DFT results

1. Y₃RhIr₂In₂Sn (space group Amm2, no. 38): r2SCAN Sn 5p partial density of states at the Fermi level per eV per Sn atom 0.57
2. CaSn₃Te₄ (space group I4/mmm, no. 139): r²SCAN+rVV10 effective mass of holes in the a–b plane 0.043 m_e, hole mass parallel to the c-axis 0.049 m_e
3. Sc₂MgRh₄In (space group P4/mmm, no. 123): r2SCAN worst-axis resistivity scaling figure of merit ρ0 × λ 16.8 ×10⁻¹⁶ Ω m²
4. Au12Zn3Al (space group P4/mmm): r2SCAN per-atom electron population of the occupied Au(5d) states 9.7, centroid of the occupied Au 5d PDOS (EF = 0) -4.88 eV, per-atom electron population of the occupied Zn(3d) states 10, centroid of the occupied Zn 3d PDOS (EF = 0) -7.87 eV, per-atom electron population of the occupied Al(3p) states 2.5, centroid of the occupied Al 3p PDOS (EF = 0) -4.52 eV
5. BaCu₂Al₉ (space group I4₁/amd, no. 141): r2SCAN colour parameter L* 89, CIE a* 1, CIELAB b* 2, CIE 1976 a,b chroma 3
6. LaThTaN₄ (space group I4mm, no. 107): r2SCAN energy above hull (E_hull) 11 meV/atom, E_coh per atom 6.95 eV per atom, mass per unit volume 9.82 g/cm^3, ΔHf (incl. SOC) -1.664 eV per atom
7. Fe14RhIr (space group P4/mmm): r2SCAN intraband plasma frequency 5.11 eV, RMS Fermi velocity 4.33 ×10⁵ m/s, resistivity–mean free path product (ρλ) 10.9 ×10⁻¹⁶ Ω m², smallest principal plasma frequency 5.07 eV, maximum plasma frequency 5.20 eV, best-axis ρλ 10.6 ×10⁻¹⁶ Ω m²
8. GdOS (space group Cmce, no. 64): r2SCAN average volume of gadolinium atoms by Bader partitioning 15.2 Å^3, average volume of oxygen atoms by Bader partitioning 13.9 Å^3, average volume of sulfur atoms by Bader partitioning 22.6 Å^3
9. C₇H₁₇CoF₃N₅O₆S (space group P2₁, no. 4): r²SCAN+rVV10 V/N 8.6 Å3/atom
10. PdPuCl₆ (space group C2/m, no. 12): HSE06 theoretical VBM–CBM gap 1.98 eV
11. CaPd₁₅Bi₄ (space group P4/mmm, no. 123): r2SCAN unscreened Drude plasma energy 2.76 eV, lowest unscreened intraband plasma energy over electric-field directions 1.84 eV, quasi-static Q_LSPR (−ε1/ε2) at 633 nm 0.18, opaque-surface solar absorptance α_sol 38 %, visible light transmission (VLT) through a 10 nm film 16 %, bandwidth of hyperbolic dispersion 0.00 eV
12. YbH₂ (space group P6₃/mmc, no. 194): r2SCAN λ_dip (reflectance) 700 nm, reflectance at the dip 32 %
13. CaBiGa2O6 (space group R3): r2SCAN electron effective mass 0.72 m_e
14. V₆ZnAl₅ (space group Immm, no. 71): r2SCAN normalized volume derivative of the magnetic moment, (V/M)(dM/dV) 1.99, bulk modulus (K) 114 GPa
15. BaSc(PO4)2 (space group P-3m1): r2SCAN ΔHf -2.87 eV per atom
16. VMnSi (space group P6̄2m, no. 189): r2SCAN Mn quadrupolar coupling magnitude 9.22 MHz, highest Mn NQR frequency 2.54 MHz